Simulation summary

RPBE//rev-vdW-DF2 predicts that CHCHCHCHCC* → CHCCHCHCC* + H* on Mo(110) has an Ea from the adsorbed reactant of 0.28 eV.

optB88-vdW//rev-vdW-DF2 gives the elementary step SiF₂CH₃* → CH₃* + SiF₂* on NiSi(111) with mixed Ni/Si termination (remark: the same calculation in rev-vdW-DF2 missed its lab check; a stray imaginary mode, so a lower structure may lie near) an Ea from the adsorbed reactant of 1.01 eV.

rev-vdW-DF2 predicts that H scission step AlH₂(N(CH₃)₃)* → AlH(N(CH₃)₃)* + H* on the Al termination of Al₃Ta(110) (remark: this method missed its lab check; the saddle is mainly another motion than the bond's breaking; the top lies below the separated reactants or products) has an Ea from the adsorbed reactant of 0.46 eV.

RPBE//rev-vdW-DF2 predicts that the reaction SiH3N(C(CH3)(NCH(CH3)2))(CH(CH3)2)* → iPr-amd* + SiH3* on Ni-terminated δ-Ni2Si(100) (axes b < a < c) (iPr-amd: N,N'-diisopropylacetamidinate) (remark: it probably has a faster way to split) has an Ea from the adsorbed reactant of 1.21 eV and an ETS − E(gas-phase reactant) of 0.52 eV.

optB88-vdW//rev-vdW-DF2 predicts that the dissociation step *cyclo[C(CH₂CH₃)(SiCl)CHCHCHCH] → *C5H4Et + *SiCl on IrSi(011) (Si-terminated, axes b < a < c) (remark: the same calculation in rev-vdW-DF2 missed its lab check) has an Ea from the adsorbed reactant of 0.58 eV.

r2SCAN+rVV10//rev-vdW-DF2 gives CHCC* → CH* + C2* on Si-terminated CoSi₂(111) with 16.1 preadsorbed Si atoms/nm² (1.12 nm² cell) (remark: the same calculation in rev-vdW-DF2 missed its lab check on clean surfaces' barriers; the barrier may be too high, as the path starts above the reactants' lowest state; the surface itself rearranges) an Ea from the adsorbed reactant of 2.56 eV and a ΔΔE_TS (covered − clean, each vs. gas phase) of 1.92 eV.

r2SCAN+rVV10//rev-vdW-DF2 predicts that the reaction CH2OH* → CH2* + OH* on Al-terminated Al3Ti(110) (remark: the same calculation in rev-vdW-DF2 missed its lab check) has an Ea from the adsorbed reactant of 0.62 eV.

rev-vdW-DF2 predicts that the elementary step AlClF* → AlCl* + F* at the Al/Ir-terminated (110) surface of IrAl (remark: this method missed its lab check) has an Ea from the adsorbed reactant of 1.01 eV.

r2SCAN+rVV10//rev-vdW-DF2 gives the elementary step MoO(NH)(OH)Cl₂* → MoO(NH)Cl₂* + OH* on the Mo/N termination of β-Mo₂N(001) (remark: the same calculation in rev-vdW-DF2 missed its lab check) an Ea from the adsorbed reactant of 0.65 eV.

rev-vdW-DF2 gives amidinate ligand transfer to the Ir(111) surface (AlH₂(Me-amd)* → AlH₂* + Me-amd*) (Me-amd: N,N'-dimethylacetamidinate) (remark: this method missed its lab check; a bond is so stretched that an adsorbate may be little more than its pieces) an Ea from the adsorbed reactant of 0.65 eV.

r2SCAN+rVV10//rev-vdW-DF2 gives cyclo[CH₂CH₂CHCHCH]* → CpH* + H* on Si-terminated NiSi₂(111) (remark: the same calculation in rev-vdW-DF2 missed its lab check; the barrier may be too low, as DFT didn't follow the whole path) an Ea from the adsorbed reactant of 1.09 eV.

r2SCAN+rVV10//rev-vdW-DF2 predicts that the reaction SiI* → I* + Si* on Si-terminated hexagonal MoSi2(10-11) (remark: the same calculation in rev-vdW-DF2 missed its lab check; the barrier may be too low, as DFT didn't follow the whole path) has an Ea from the adsorbed reactant of 0.49 eV.

rev-vdW-DF2 predicts that H atom transfer from adsorbed CH₃CH to the Al-terminated θ-CuAl₂(001) surface, leaving CH₃C* (remark: this method missed its lab check; the surface itself rearranges) has an Ea from the adsorbed reactant of 1.34 eV.

RPBE//rev-vdW-DF2 gives the elementary step C₂H₆* → 2 CH₃* on TiSi(210) with Si termination (indexed with b < c < a) (remark: the reactant is unbound in this method, so this means little) an Ea from the adsorbed reactant of 2.85 eV.

rev-vdW-DF2 gives the reaction AlCl2* → AlCl* + Cl* on Rh(211) (remark: this method missed its lab check) an Ea from the adsorbed reactant of 0.01 eV.

rev-vdW-DF2 gives the reaction CH2C(C)CH* → CH2CC* + CH* on Al-terminated RuAl(100) precovered with 1.9 tmm per nm² (1.07 nm² cell, tmm: trimethylenemethane) (remark: this method missed its lab check on clean surfaces' barriers; the barrier may be far too high, as the path may not begin at the reactant's lowest pose) an Ea from the adsorbed reactant of 1.37 eV, an activation barrier for the back reaction starting from separately adsorbed products of 1.12 eV and a ΔΔE_TS (covered − clean, each vs. gas phase) of 0.07 eV.